DFT results

Q: What does ωB97M-V/SMD//B3LYP-D4 with no outer waters give for [Zr(C2O4)2(OH)(H2O)3]⁻ in aqueous solution (dodecahedral, singlet, ligand bound by 4 carboxyl O; ligand, in any protonation state: oxalate)?
A: The IAO partial charge of Zr is 1.74 e, the mean intrinsic atomic orbital charge per oxalate ligand is -1.40 e, the partial charge on the hydroxide ligand from intrinsic atomic orbital analysis is -0.46 e, the ⟨q_IAO⟩ of the H₂O ligands is 0.18 e and the charge of the most positive hydrogen atom in the intrinsic atomic orbital basis is 0.439 e.